Calculated properties

## the Ru adatom on hcp Ru(11-20), in a larger cell of 160 sites, ideal cut
DFT-PBEsol results
remark: not checked against measurements; uses lower magnetic states in which it wasn't relaxed; this ideal face wouldn't be stable in equilibrium
E$_{f}$ (relative to bulk): 0.19 eV